At the r2SCAN meta-GGA level, HfTi2Ga4 (Immm) shows a formation energy from the elements of -0.46 eV atom⁻¹. According to r2SCAN meta-GGA, ZnMgRu2Cr (Pmmn, no. 59) (+2.25% biaxial strain in the (100) plane) has a longest Cr–X distance (X = first-shell neighbor) of 3.158 Å and a strain perpendicular to the (100) plane of -1.807 %.